## (110) cubic BiIrSc surface (F-43m, No. 216), 6.8 Å thick
vdW-DF3-opt1 results
remark: doubtful: it includes the strain energy of another functional's geometry
surface energy per unit area: 1.28 J/m²

## (11-20) trigonal TiSiC2 surface (P3m1, No. 156), 8.1 Å thick
MACE-MPA-0+D3(BJ) (machine-learned potential) results
surface energy per unit area: 2.40 J/m²

## NiSiO3 (C2/c), (001) surface, 4.9 Å film
DFT (PBEsol) results
remark: doubtful: the cells may differ in a second way, such as a distortion that only some of them made, so their differences needn't come from the stated change
surface energy per unit area: 1.04 J/m²

## (111) cubic Rh6Mg2C surface (Fm-3m, No. 225), 13.6 Å thick
DFT (PBEsol) results
surface energy per unit area: 2.12 J/m²

## SrGeF (R-3m), (11-20) surface, 8.1 Å film
r2SCAN meta-GGA results
surface energy per unit area: 0.67 J/m²

## (11-20) rhombohedral AlBAs2 surface (R3m, No. 160), 3.7 Å thick
optB88-vdW results
remark: doubtful: it includes the strain energy of another functional's geometry
surface energy per unit area: 0.63 J/m²

## Pd8Al (I4/mmm), (001) surface, 7.7 Å film
r2SCAN+D3(BJ)-ATM+SOC results
remark: doubtful: it includes the strain energy of another functional's geometry
surface energy per unit area: 2.00 J/m²

## LaPtGe3 (P2/m), (100) surface, 8.5 Å film
PET-MAD-S 1.6 (machine-learned potential) results
surface energy per unit area: 1.06 J/m²